DFT results

| formula | system | method | remark | Born effective charge Z* of Zr (average) [e] | Born effective charge Z* of O (average) [e] | Born effective charge Z* of S (average) [e] |
|---|---|---|---|---|---|---|
| tetragonal P42/nmc phase of ZrO<sub>2</sub> with sulfur on 1.56% of the anion sites | stress-free, Zr32O63S cell | r2SCAN+rVV10 | the tetragonal cell is distorted, and is tetragonal only on average | 5.42 | -2.72 | -2.00 |